We ran LAK on MgScPt4Ge2 [Amm2] (remark: doubtful: it includes the strain energy of another functional's geometry) and found that its ΔE_f is -0.81 eV per atom.
When Cd₆BeS₇ [R3m] is calculated with PET-OMat-S (machine-learned potential), the atomic volume is 24.5 Å^3/atom.
We ran PBEsol on SrHOCl [P63mc] (+2.25% biaxial strain in the (11-20) plane) and found that its atomic volume is 18.6 Å^3/atom.
When Fe₂YC₂ [I4/mmm] (on the lattice of LaFe2C2) is calculated with PET-OMat-S (machine-learned potential), the G_VRH is 47.35 GPa, the Hill-averaged Young's modulus is 121.7 GPa, the c11 is 212.2 GPa, the c12 is 31.63 GPa, the c13 is 53.49 GPa and the c33 is 153.0 GPa.